First-principles data

At the r2SCAN+rVV10 level, tetrakis(ethylmethylamido)hafnium adsorbed on Ru(0001) at full monolayer H* coverage on fcc sites (simulation cell cross-section 1.01 nm²) (remark: not checked against measurements; crowded by its periodic images) shows a molecular adsorption energy (negative if bound) of -1.25 eV.

According to optB88-vdW//r2SCAN+rVV10, Mo(CO)6 adsorbed on a full inhibitor layer of aniline (bound by aniline → C6H6N* + ½ H2; 2.7 per nm²), less one molecule per cell, on pristine W(110) (simulation cell cross-section 1.48 nm²) (remark: not checked against measurements) has a molecular adsorption energy (negative if bound) of -0.66 eV.

According to optB88-vdW//r2SCAN+rVV10, tetrakis(dimethylamido)hafnium adsorbed on a full inhibitor layer of aniline (bound by aniline → C6H6N* + ½ H2; 3.4 per nm²), less one molecule per cell, on bare WC(0001), ending in W (0.88 nm² cell) (remark: not checked against measurements; crowded by its periodic images; the layer has a lower form) has a molecular adsorption energy (negative if bound) of -1.37 eV.

According to rev-vdW-DF2//r2SCAN+rVV10, tricarbonyl(cycloheptatriene)molybdenum adsorbed on a full inhibitor layer of pyridine (bound by pyridine → C5H4N* + ½ H2; 4.5 per nm²), less one molecule per cell, on clean TiN(100) (simulation cell cross-section 1.78 nm²) (remark: not checked against measurements; its electronic state is in doubt) has a molecular adsorption energy (negative if bound) of -0.51 eV.